We ran r2SCAN+rVV10 on the etch step (*NH)(*O)2SiF + HF(g) → (*O)2SiF2···*NH2 (HF adding across the Si-N back bond; NH in place of one of the site's O neighbours) on α-cristobalite SiO<sub>2</sub>(101) with 4.9 single Si-OH groups per nm² (1.63 nm² slab cell) (remark: this method missed its lab check on barriers) and found that its forward activation barrier starting from the adsorbed reactant is 1.03 eV, its E<sub>TS</sub> − E<sub>separated</sub> reactants is 0.52 eV and its energy barrier for the back reaction is 1.06 eV.
We ran r2SCAN on r2SCAN+rVV10 geometries on a surface Ru atom (bonded to 9 Ru, and to Hf of the adsorbate; level with the adsorbate-free surface's top heavy atom) beside intact adsorbed HfF4 on bare Ru(0001) surface (surface concentration Γ = 0.99 nm⁻²) and found that its net Bader charge of the ruthenium atom in the ground state is -0.40 e and its Bader charge of Ru with the core hole (hole charge included) is -0.66 e.
We ran HSE06 on r2SCAN geometries on a Ga atom (bonded to 4 O; 3.95 Å from the defect) at an O vacancy (charge +2; the missing O was bonded to 1 In, 2 Ga and 1 Zn; nearest metals Ga at 2.1 Å, In at 2.2 Å, Ga at 2.3 Å, Zn at 2.4 Å and Ga at 3.6 Å) in amorphous InGaZnO<sub>4</sub> cooled from the melt at 270 K/ps (remark: such values missed their lab check; a learned potential made the glass) and found that its ⁷¹Ga C_Q is -10.2 MHz.
We ran harmonic transition-state theory on r2SCAN+rVV10//rev-vdW-DF2 on the reaction MoCpN(CO)* → MoN(CO)* + (Cp)* on Mo(110) (remark: the same calculation in rev-vdW-DF2 missed its lab check on barriers; only an estimate, as no saddle converged) and found that its log10(k<sub>f</sub>/s⁻¹) at 200 °C is -2.5, its log10(k<sub>f</sub>/s⁻¹) at 300 °C is 0.1, its log10(k<sub>f</sub>/s⁻¹) at 400 °C is 1.9 and its base-10 logarithm of the per-site reverse rate constant in s⁻¹ at 300 °C and unit coverages is 3.2.
We ran one-shot HSE06 on r2SCAN+rVV10 orbitals and geometries on an unsupported 8-cation-layer (011) slab cleaved from ferroelectric o-HfO<sub>2</sub> (Pca21) (polar c axis, 1×2 supercell, 1 OH⁻ adsorbed on the positive surface and as many H⁺ on the negative surface per 74 Å² cell) (remark: not checked against measurements; includes the effect of the field from its faces' net charge) and found that its surface excess energy per unit area relative to the parent crystal and gaseous H<sub>2</sub>O at 0 K, averaged over both sides is 1.405 J/m² and its ΔE vs. bulk m-phase (P21/c) and free H<sub>2</sub>O at 0 K is 478.8 meV per cation.